Simulation summary

Al2SbAs [No. 26], periodic 1/1 multilayer; PET-OMat-S (machine-learned potential); elastic Debye temperature 318.2 K
Sr2HfTaO6 [P4/mmm], 1 + 1 superlattice; PBEsol; elastic Debye temperature 473.2 K
Ga2In2P2SbAs [No. 25], periodic 1/1 multilayer; PBE (remark: doubtful); elastic Debye temperature 279.0 K
In6PNAs4 [No. 25], periodic 1/1 multilayer; SevenNet-l3i5 (machine-learned potential); elastic Debye temperature 237.2 K